Calculated properties

compound & symmetry & system & theory & average nearest-neighbor distance [Å] & slab thickness d between the centres of the outermost atoms [Å] & minimum atomic pair distance r_min [Å] \\
\hline
Ti2TaMo6(001) surface & C2/m, no. 12 & 8.2 Å thick layer & r2SCAN meta-GGA & 2.605 & 7.287 & 2.447 \\
CoRhF6(11-20) surface & R-3, no. 148 & 12.4 Å thick layer & r2SCAN meta-GGA & 1.900 & 12.82 & 1.723 \\